First-principles data

Q: What does DFT-r2SCAN give for an YSnGeSi6O(01-18) slab (space group R-3m)?
A: The work function φ is 4.13 eV.

Q: What does DFT-r2SCAN give for Sc2Mo2C3 (space group C2/m)?
A: The ΔE_f is -0.53 eV atom⁻¹.

Q: What does r²SCAN+rVV10 with the gap of HSE06, with independent particles give for CsRbMgCd2Te4 (space group Ima2) (gap: HSE06)?
A: The thickness needed to block 193 nm light to OD 3 is 51 nm, the real part of the film's complex refractive index at 193 nm is 1.83 and the k_film(193 nm) is 2.08.

Task: estimate the DFT-r2SCAN result for LiBa2UO4N (space group Cmme).
Answer: ΔE_f -2.69 eV atom⁻¹

Q: What does DFT-HSE06 give for InAl3N4 (space group P-43m) (temperature: 300)?
A: The κ_ph at 300 K along the most thermally conductive direction, from the BTE at the HSE06 level is 103.14 W m⁻¹ K⁻¹, the average lattice thermal conductivity without isotope scattering at 300 K from the Boltzmann transport equation using HSE06 is 103.69 W m⁻¹ K⁻¹, the relative weight of the four-phonon channel in the scattering of phonons that carry heat, from HSE06-based Boltzmann transport at 300 K is 2.0 %, the Λ at κ_cum/κ_L = 0.5 (HSE06 phonon BTE, 300 K) is 249.8 nm, the 300 K lattice thermal conductivity (LTC) along a from the Peierls–Boltzmann equation using HSE06 is 103.14 W m⁻¹ K⁻¹ and the bb component of the lattice thermal conductivity tensor at 300 K (BTE with HSE06 force constants) is 103.14 W m⁻¹ K⁻¹.

Q: What does DFT-r2SCAN give for the (041) surface of Be5Si3 (space group Cmcm) (remark: perhaps lowered by a distortion)?
A: The surface energy σ is 0.54 J/m^2.

Task: estimate the DFT-HSE06 result for ZnSi2S (space group R3m).
Answer: magnetic moment 0.00 μB/atom

Q: What does r²SCAN+rVV10 give for Ba4SnP4 (space group P-43n) (temperature: 300)?
A: The r2SCAN Boltzmann-transport lattice thermal conductivity κ_l along the best-conducting direction at 300 K is 1.55 W m⁻¹ K⁻¹, the κ_L (avg., isotopically pure, 300 K, r2SCAN-BTE) is 1.56 W m⁻¹ K⁻¹, the four-phonon contribution to the total scattering rate of heat-carrying phonons at 300 K (BTE, r2SCAN) is 5.6 %, the phonon mean free path at 50% cumulative lattice thermal conductivity at 300 K (BTE, r2SCAN) is 121.2 nm, the lattice thermal conductivity along the a axis at 300 K from the Boltzmann transport equation with r2SCAN is 1.55 W m⁻¹ K⁻¹ and the κ_L along b at 300 K (r2SCAN, phonon BTE) is 1.55 W m⁻¹ K⁻¹.

Task: estimate the DFT-r2SCAN result for Ba6PdTi2O11 (space group Immm) (gap: HSE06, wavelength: 589, thickness: 500).
Answer: calculated E_P at the smallest direct gap 0.00 eV

Task: estimate the strained cells' levels (r²SCAN, without spin-orbit coupling) result for ordered K0.5Na0.5AlBiSb3 (space group Pmn2_1) (temperature: 600, bands: hse06, carriers: electrons, doping: 19).
Answer: electron deformation potential 2.9 eV

Task: estimate the DFT-r2SCAN result for Pd8Pt2Ga (space group C2/m).
Answer: phonon-limited resistivity at 300 K along the most conductive direction (r2SCAN) 20.97 μΩ-cm

Q: What does DFT-r2SCAN give for Cu4CdZnSn2S8 (space group P-42m)?
A: The lattice thermal conductivity along the a axis at 300 K from the Boltzmann transport equation with r2SCAN is 7.41 W m⁻¹ K⁻¹, the κ_L along b at 300 K (r2SCAN, phonon BTE) is 7.41 W m⁻¹ K⁻¹, the lattice thermal conductivity along [001] at 300 K obtained by solving the BTE with r2SCAN force constants is 5.84 W m⁻¹ K⁻¹, the phonon mean free path at 50% cumulative lattice thermal conductivity at 300 K (BTE, r2SCAN) is 176.9 nm, the κ_L (avg., isotopically pure, 300 K, r2SCAN-BTE) is 6.99 W m⁻¹ K⁻¹ and the four-phonon contribution to the total scattering rate of heat-carrying phonons at 300 K (BTE, r2SCAN) is 19.8 %.

Task: estimate the DFT-r2SCAN result for a Fe2MnGa(210) slab (space group Fm-3m).
Answer: surface energy σ 1.76 J/m^2

Task: estimate the r²SCAN+U+rVV10 result for BeTiCl4 (space group Cmcm).
Answer: mass density 2.61 g/cm^3

Task: estimate the r²SCANh result for SrGaAsO (space group P6_3mc).
Answer: ΔE_f -1.82 eV atom⁻¹

Q: What does DFT-r2SCAN give for Ag2MgSnS4 (space group I-4)?
A: The B_0 is 57 GPa.

Q: What does DFT-r2SCAN give for hafnium nitride (HfN) (space group P6_3/mmc)?
A: The resistivity ρ at 300 K is 31.5 μΩ-cm.
In experiments on HfN (cubic, Fm-3m), the resistivity is 33 μΩ cm (298 K).

Task: estimate the DFT-r2SCAN result for a BeSiP2(100) slab (space group Pna2_1).
Answer: surface energy σ 1.08 J/m^2

Task: estimate the Boltzmann equation in r²SCAN+rVV10, with Ge's mass set to 28.1 result for 3C-germanium carbide (temperature: 300, mass of: Ge, mass: 28.1).
Answer: coherence fraction κ_C/(κ_P + κ_C) at 300 K from r2SCAN BTE calculations with one element's mass modified 0.69 %, four-phonon scattering fraction for heat-carrying modes at 300 K from the Boltzmann transport equation with r2SCAN and an altered atomic mass for one element 1.5 %, phonon mean free path at 50% cumulative lattice thermal conductivity at 300 K (BTE, r2SCAN, one element's mass changed) 687.3 nm, a-axis lattice thermal conductivity κ_lat at 300 K with mass substitution on one element (r2SCAN, phonon BTE) 360.73 W m⁻¹ K⁻¹, κ_L along b at 300 K (r2SCAN, phonon BTE, modified mass for one element) 360.73 W m⁻¹ K⁻¹ and phonon thermal conductivity in the c direction at 300 K from the BTE with r2SCAN force constants and one element assigned a different mass 360.73 W m⁻¹ K⁻¹

Q: What does Boltzmann equation in the hybrid HSE06 give for ThV(BO3)2 (space group R-3) (temperature: 300, grain: 50) (remark: without scattering by spins)?
A: The average κ_L at 300 K (HSE06, BTE) is 3.97 W m⁻¹ K⁻¹, the phonon thermal conductivity κ_ph in the direction where it is lowest, from the Boltzmann equation with HSE06 at 300 K is 3.85 W m⁻¹ K⁻¹, the ratio of largest to smallest principal lattice thermal conductivity at 300 K from the phonon Boltzmann equation at the HSE06 level is 1.05 and the directionally averaged HSE06 κ_L at 300 K with 50 nm grains is 2.4 W m⁻¹ K⁻¹.

Q: What does r²SCAN+rVV10 give for ordered Sn0.5Ge0.5Te (space group Cm)?
A: The mass density is 6.28 g/cm^3 and the atomization energy per atom is 3.29 eV atom⁻¹.

Task: estimate the DFT-r2SCAN result for WRe3 (space group P6_3/mmc).
Answer: ΔE_f 0.16 eV atom⁻¹

Task: estimate the DFT-r2SCAN result for Cr3C2N (space group P-62m).
Answer: mass density 6.66 g/cm^3, formation energy ΔE_cp relative to the most competing phases 117 meV atom⁻¹, atomization energy per atom 5.25 eV atom⁻¹ and DOS(E_F) 0.37 per eV per atom

Task: estimate the DFT-r2SCAN result for TaPtGa (space group F-43m).
Answer: modulus of rigidity (G) 79 GPa and E 208 GPa